Simulation summary

- cubic IK₂LaO₆ (Fm3̄m): r2SCAN shifted to the HSE06 gap refractive index at long wavelengths 1.81, electronic permittivity 3.28, refractive index at 589 nm 1.84, Abbe number 44, onset of direct absorption at 1 per μm 5.24 eV, theoretical onset above band gap 0.90 eV
- monoclinic As₂KLiSi (C2/m): r2SCAN shifted to the HSE06 gap refractive index at long wavelengths 2.78, electronic permittivity 7.73, refractive index at 589 nm 2.98, birefringence at long wavelengths 0.443, birefringence at 589 nm 0.345, onset of direct absorption at 1 per μm 0.87 eV
- trigonal Ge₂Se₃Sn (P3m1): r2SCAN+rVV10 shifted to the HSE06 gap refractive index at long wavelengths 5.20, electronic permittivity 27.0, refractive index at 589 nm 5.71, birefringence at long wavelengths 0.085, birefringence at 589 nm 0.393, onset of direct absorption at 1 per μm 0.49 eV
- tetragonal Ce₂S₄Sr (I4̄2d): r2SCAN shifted to the HSE06 gap refractive index at long wavelengths 2.32, electronic permittivity 5.39, refractive index at 589 nm 2.40, birefringence at long wavelengths 0.012, birefringence at 589 nm 0.012, Abbe number 22